Calculated properties

| crystal | system | theory | remark | Gibbs free energy of the product complex relative to the separated reactants at 25 °C [kJ/mol] |
|---|---|---|---|---|
| reaction of the SiO2 model cluster Si(OSiH3)(OH)2-OH with HF2⁻ and NH4⁺ in water that breaks the Si–O bond | 3 further explicit waters, etchant at 1 mol/L, its parts already together, associative path | LC-ωPBE-D3(BJ)/SMD//B3LYP-D4 | this method missed its lab check | 14.1 |
| wet-chemical scission of the titanium silicate model compound TiF3–OSi(OH)3 at its Ti–O linkage by HF combined with H3O⁺ in aqueous medium | 3 further explicit waters, etchant at 1 mol/L, its parts already together, a path on which the metal first binds the new group | LC-ωPBE-D3(BJ)/SMD//B3LYP-D4 | this method missed its lab check; includes the metal's uptake of water; the metal may hold too few waters; forms with a further bridge, which can be much lower, were left out | -25.9 |
| reaction in water of the HF2⁻ anion with the silicon nitride model compound Si(OH)3-NH2 to break the Si–N bond | no further explicit waters, etchant at 1 mol/L, associative path | ωB97M-V/C-PCM//B3LYP-D4 | this method missed its lab check; with so few waters the separated reactants lie too high, so the etchant seems too reactive | -24.3 |
| Si–N bond cleavage in water of the SiON model cluster Si(OSiH3)(NH2)2–NHSiH3 by OH⁻ accompanied by N(CH3)4⁺ | 3 further explicit waters, etchant at 1 mol/L, its parts already together, associative path | LC-ωPBE-D3(BJ)/SMD//B3LYP-D4 | this method missed its lab check | -20.4 |